Computed values

We ran r2SCAN on CsNbTeO6(100) surface (space group Ima2) and found that its surface formation energy is 1.08 J/m^2.

When KNdTe2 (space group R-3m) is calculated with r2SCAN, the formation energy is -1.69 eV atom⁻¹.

We ran r²SCAN+rVV10 on Rb3Ta3W13S32 (space group P-6m2) and found that its atomic volume is 23.8 Å³/atom.

When Nb16Sn5C12 (space group P-6m2) is calculated with r2SCAN, the D_calc is 8.06 g/cm^3, the formation energy with respect to competing phases is 38 meV atom⁻¹, the cohesive energy is 6.93 eV atom⁻¹ and the DOS at the Fermi level is 0.40 per eV per atom.

When Sr3Al2P4 (space group C2/c) is calculated with r2SCAN, the atomic volume is 24.9 Å³/atom.

When ScAl3O6 (space group R-3) is calculated with r2SCAN, the formation energy is -3.39 eV atom⁻¹.

When Sc3RuC4 (space group Immm) is calculated with r2SCAN, the shear modulus of elasticity is 120 GPa and the modulus of elasticity is 299 GPa.

When Nb4C3Bi2 (space group P-3m1) is calculated with r2SCAN, the D_calc is 9.14 g/cm^3, the formation energy with respect to competing phases is 76 meV atom⁻¹, the cohesive energy is 6.35 eV atom⁻¹ and the DOS at the Fermi level is 0.38 per eV per atom.

When Na3CuNb2Sb2O12 (space group P-1) is calculated with r2SCAN, the D_calc is 4.71 g/cm^3, the formation energy with respect to competing phases is 27 meV atom⁻¹ and the cohesive energy is 5.06 eV atom⁻¹.

When Mg3In4Ga (space group I4/mmm) is calculated with r2SCAN, the shear modulus of elasticity is 13 GPa and the modulus of elasticity is 35 GPa.

When Si31C33 (space group P-43m) is calculated with HSE06, the formation energy is -0.22 eV atom⁻¹.

When KCu7Mn4Ge4Se16 (space group P1) is calculated with HSE06, the D_calc is 4.95 g/cm^3 and the formation energy with respect to competing phases is 42 meV atom⁻¹.

When calcite CaCO3 is calculated with r²SCAN+rVV10, the D_calc is 2.75 g/cm^3 and the cohesive energy is 6.17 eV atom⁻¹. As measured, it has a density of 2.71 g/cm³ (calcite, at STP) and a cohesive energy of 2849.3 kJ/mol (298 K, standard enthalpy of atomisation).

When Sr5GeTe3 (space group Cmcm) is calculated with HSE06, the calculated smallest direct gap is 0.74 eV and the calculated SOC-corrected band gap is 0.62 eV.

When ordered TiGa0.5Al0.5(111) surface (space group P4/mmm) is calculated with r2SCAN, the surface formation energy is 1.80 J/m^2.

We ran r2SCAN on Pt2Ti9N8 (space group I4/mmm) (remark: the magnetic order is undecided) and found that its magnetization M is 0.04 μ_B/atom.

We ran r²SCAN+rVV10 on Sn (space group P6/mmm) and found that its formation energy is 0.08 eV atom⁻¹. Experimentally, Sn (grey, Fd-3m) has a formation enthalpy of -2.1 kJ/mol (relative to white Sn).

We ran r2SCAN on the (121) surface of Pd2GaSn3 (space group Pcca) and found that its surface formation energy is 0.75 J/m^2.

When W3Ga2Si4 (space group I4/mmm) is calculated with r²SCAN+rVV10, the shear modulus of elasticity is 126 GPa and the modulus of elasticity is 315 GPa.

When LaCuSb2(101) surface (space group P4/nmm) is calculated with r²SCAN+rVV10, the surface formation energy is 0.93 J/m^2.

When ordered W0.5Mo0.5O3 (space group Pmn2_1) is calculated with BEEF-vdW, the atomic volume is 14.3 Å³/atom.

When Ti3WC4 (space group C2/m) is calculated with r2SCAN, the D_calc is 7.69 g/cm^3, the formation energy with respect to competing phases is 20 meV atom⁻¹, the cohesive energy is 7.35 eV atom⁻¹ and the DOS at the Fermi level is 0.29 per eV per atom.

We ran r²SCAN+rVV10 on the (100) surface of NaCu2SbS4 (space group I-4) and found that its surface formation energy is 0.48 J/m^2.

When the (111) surface of Ba2Ta2O7 (space group Fd-3m) is calculated with r2SCAN, the surface formation energy is 0.94 J/m^2.